[scalar-relativistic ωB97M-V] Si–Ba pair (neutral atoms, isolated), energies in the center-of-mass system, collision at zero impact parameter, lowest state found (remark: not checked against measurements): turning-point distance for a collision energy of 1 eV = 2.074 Å, turning-point distance for a collision energy of 3 eV = 1.925 Å, turning-point distance for a collision energy of 10 eV = 1.687 Å, turning-point distance for a collision energy of 30 eV = 1.431 Å, turning-point distance for a collision energy of 100 eV = 1.119 Å, turning-point distance for a collision energy of 300 eV = 0.817 Å
[scalar-relativistic ωB97M-V] Zn–Re pair (neutral atoms, isolated), energies in the center-of-mass system, collision at zero impact parameter, lowest state found (remark: not checked against measurements): turning-point distance for a collision energy of 300 eV = 0.875 Å, turning-point distance for a collision energy of 1000 eV = 0.657 Å, turning-point distance for a collision energy of 3000 eV = 0.4827 Å
[scalar-relativistic CCSD(T)] He–Zn pair (neutral atoms, isolated), energies in the center-of-mass system, collision at zero impact parameter, lowest state found (remark: not checked against measurements): turning-point distance for a collision energy of 1 eV = 1.840 Å, turning-point distance for a collision energy of 3 eV = 1.413 Å, turning-point distance for a collision energy of 10 eV = 1.056 Å, turning-point distance for a collision energy of 30 eV = 0.804 Å, turning-point distance for a collision energy of 100 eV = 0.555 Å, turning-point distance for a collision energy of 300 eV = 0.3696 Å
[scalar-relativistic CCSD(T)] an isolated pair of neutral N and Cl atoms, lowest electronic state found, head-on collision, by centre-of-mass energy (remark: not checked against measurements): turning-point distance for a collision energy of 1 eV = 1.252 Å, turning-point distance for a collision energy of 3 eV = 1.196 Å, turning-point distance for a collision energy of 10 eV = 1.081 Å, turning-point distance for a collision energy of 30 eV = 0.932 Å, turning-point distance for a collision energy of 100 eV = 0.736 Å, turning-point distance for a collision energy of 300 eV = 0.520 Å